DFT results

Sr4Hf3SnO12 (space group P-1), Sb on Sn's site, in the growth that favours it most by r²SCAN with HSE06 band edges => E_form (E_F at midgap) -0.20 eV
HfBaSi3O9 (space group P-6c2), Nb on the Hf site (NbHf), in the growth that favours it most by r²SCAN with HSE06 band edges => E_form (E_F at midgap) -0.69 eV
tetragonal garnet CaGeO3, Cr on the Ge site (CrGe), site 4a at 0 0.25 0.12, in the growth that favours it most by r²SCAN with HSE06 band edges (remark: further charges may be stable) => E_form (E_F at midgap) 0.45 eV
K2TeO3 (space group P-3), Nb on the Te site (NbTe), in the growth that favours it most by r²SCAN with HSE06 band edges => E_form (E_F at midgap) 1.46 eV
Cu2BaO2 (space group I4_1/amd), Ba antisite on the Cu site (BaCu), in the growth that favours it most by r²SCAN with HSE06 band edges (remark: further charges may be stable) => E_form (E_F at midgap) 1.66 eV
ordered Zr0.5Ti0.5O2 (space group P2/c), Ti self-interstitial (Ti(i)), in the growth that favours it most by r²SCAN with HSE06 band edges (remark: further charges may be stable) => E_form (E_F at midgap) -1.68 eV
ZnInGaO4 (space group R3m), Pb on Ga's site, in the growth that favours it most by r²SCAN with HSE06 band edges (remark: further charges may be stable) => E_form (E_F at midgap) 0.89 eV
ReBa2LiN4 (space group P2_1/m), Re vacancy (VRe), in the growth that favours it most by r²SCAN with HSE06 band edges => E_form (E_F at midgap) 2.37 eV
SnHf3O8 (space group P2), Al on the Hf site (AlHf), site 1c at 0.5 0.5 0, in the growth that favours it most by r²SCAN with HSE06 band edges => E_form (E_F at midgap) 0.77 eV
InTm2Na3Se6 (space group C2/m), Mn on the In site (MnIn), in the growth that favours it most by r²SCAN+rVV10 with HSE06 band edges => E_form (E_F at midgap) 0.00 eV
BaSi6ON8 (space group Imm2), N on O's site, in the growth that favours it most by r²SCAN with HSE06 band edges => E_form (E_F at midgap) 0.51 eV
ilmenite-type TiZnO3 (space group R-3), Nb on the Ti site (NbTi), in the growth that favours it most by r²SCAN with HSE06 band edges => E_form (E_F at midgap) -0.87 eV
ZnAgNaF4 (space group Imma), Zn antisite on the Na site (ZnNa), in the growth that favours it most by r²SCAN with HSE06 band edges (remark: further charges may be stable) => E_form (E_F at midgap) 0.77 eV
ferroelectric orthorhombic ZrO2, W on the Zr site (WZr), in the growth that favours it most by r²SCAN with HSE06 band edges (remark: further charges may be stable) => E_form (E_F at midgap) -0.03 eV
Ti3Zn2O8 (space group P4_332), Cl on the O site (ClO), site 24e at 0.11 0.14 0.39, in the growth that favours it most by r²SCAN with HSE06 band edges (remark: further charges may be stable) => E_form (E_F at midgap) -0.09 eV
NaBa3TaO6 (space group R-3c), La on Ba's site, in the growth that favours it most by r²SCAN with HSE06 band edges (remark: further charges may be stable) => E_form (E_F at midgap) -0.94 eV